Simulation summary

## amorphous 1:1:2 indium-gallium-zinc oxide, O atom (neighbours Ga at 1.87 Å (which has 4 O), Zn at 2.12 Å (4 O), Zn at 2.12 Å (4 O), In at 2.39 Å (6 O); 3.96 Å from the defect) at an O vacancy holding one H (charge +1; as H on metal; the missing O was bonded to 2 In and 2 Zn; nearest metals In at 1.9 Å, Zn at 2.5 Å, In at 2.6 Å, Zn at 3.0 Å and Zn at 3.4 Å)
r²SCAN results
remark: not checked against measurements; a learned potential made the glass; without the cell's charged background, about 0.2 eV higher per unit of positive charge; with the core hole its sign may differ
initial-state O 1s core-level binding energy shift relative to the O average in the defect-free film: 0.25 eV
O 1s binding energy shift in the initial-state approximation, relative to the same atom without the defect: 0.44 eV